First-principles data

HISS run on In_Hf defect near the interface between amorphous HfO2 and the amorphous InGaZn4O7 beneath it, distance to interface 1 = 5.8 Å, in a-HfO2, O coordination number 7 (remark: one site in one model; shallow levels aren't counted) finished: only stable charge state within the gap of amorphous InGaZn4O7 = -1 e